{"formula": "rhombohedral VTe₂H", "sg": "No. 160", "case": "2D form, 2 layers thick", "xc": "rVV10", "hole mass (harmonic mean over directions) [m_e]": 0.357}
{"formula": "tetragonal GaZn₃Ag₁₂", "sg": "No. 123", "case": "neutral C interstitial defect, 32 atoms/cell", "xc": "HSE", "remark": "doubtful", "density of states within about 0.4 eV of the Fermi level [states/eV per atom]": 0.221}
{"formula": "orthorhombic AgPS", "sg": "No. 62", "case": "S-site Bi, 1 out of 8", "xc": "SevenNet-0 (machine-learned potential)", "substitution energy [eV]": 0.66}
{"formula": "tetragonal AgNiLaSi₂", "sg": "No. 129", "case": "neutral Ni vacancy, 30-atom cell, μi = μi(pure element)", "xc": "r²SCAN", "formation energy [eV]": 2.23}
{"formula": "monoclinic In₂Ge₂O₇", "xc": "GW (G0W0 from HSE06)", "theoretical widest gap near the Fermi level [eV]": 4.572, "theoretical gap between filled and empty levels [eV]": 4.572, "experimental value": "band gap = 4.43 eV"}
{"formula": "trigonal Bi₂Ti₆N", "sg": "No. 164", "case": "(0001)-oriented surface, thickness t = 14.4 Å", "xc": "r²SCAN+rVV10+SOC", "density of states within about 0.2 eV of the Fermi level [states/eV per atom]": 1.098}
{"formula": "rhombohedral ZrScP₂", "sg": "No. 166", "case": "Zr-site Ta, 1 out of 7", "xc": "HSE", "substitution energy [eV]": 1.95}
{"formula": "orthorhombic Pd₂GdSi", "sg": "No. 62", "xc": "HSE", "net magnetic moment [μB/atom]": 1.79}